Calculated properties

Ru_6 on hydroxylated m-HfO2(-111) (2.3 terminal and 2.3 bridging OH groups per nm²) / r2SCAN+rVV10 (remark: this method missed its lab check; reactions weren't searched for, so a lower one may exist) / relative energy of the surface-bond-cleaving geometry versus the lowest-lying intact geometry: -0.44 eV
a 3-atom Al cluster on α-cristobalite SiO2(101) with 2.4 OSiMe3 and 2.4 OH per nm² / r2SCAN+rVV10 (remark: this method missed its lab check; reactions weren't searched for, so a lower one may exist) / relative energy of the surface-bond-cleaving geometry versus the lowest-lying intact geometry: -2.28 eV
Al 4-atom cluster supported on TiN(111) with a complete F layer occupying the next layer of N sites / r2SCAN+rVV10 (remark: an idealized termination; this method missed its lab check; reactions weren't searched for, so a lower one may exist) / relative energy of the surface-bond-cleaving geometry versus the lowest-lying intact geometry: -3.56 eV
rhenium cluster (n = 3) on a bare GaAs(110) substrate / r2SCAN+rVV10 (remark: this method missed its lab check; reactions weren't searched for, so a lower one may exist) / relative energy of the surface-bond-cleaving geometry versus the lowest-lying intact geometry: -0.93 eV
a 3-atom Sn cluster on bare C54-TiSi2(001) / r2SCAN+rVV10 (remark: the thin slab distorts; the surface is metastable, as it has a lower form; this method missed its lab check; reactions weren't searched for, so a lower one may exist) / relative energy of the surface-bond-cleaving geometry versus the lowest-lying intact geometry: -0.11 eV
Mo_4/β-Si3N4(10-10) with surface NH2 and NH densities of 4.5 and 4.5 nm⁻², respectively / r2SCAN+rVV10 (remark: this method missed its lab check; reactions weren't searched for, so a lower one may exist) / relative energy of the surface-bond-cleaving geometry versus the lowest-lying intact geometry: -0.78 eV
Re_5 adsorbed on pristine CoSi2(111) with an outermost Si-Co-Si trilayer / r2SCAN+rVV10 (remark: this method missed its lab check; reactions weren't searched for, so a lower one may exist) / relative energy of the surface-bond-cleaving geometry versus the lowest-lying intact geometry: -1.40 eV
supported W_6 cluster on bare m-WO3(001) / r2SCAN+rVV10 (remark: this method missed its lab check; reactions weren't searched for, so a lower one may exist) / relative energy of the surface-bond-cleaving geometry versus the lowest-lying intact geometry: -0.16 eV